Calculated properties

[PET-MAD-S 1.6 (machine-learned potential)] V₂Al₃ intermetallic (P4/m): lowest zone-center optical phonon frequency (negative if imaginary) = 150.6 cm⁻¹
[HISS] ZrGeSb (P4/nmm): lowest zone-center optical phonon frequency (negative if imaginary) = 103.2 cm⁻¹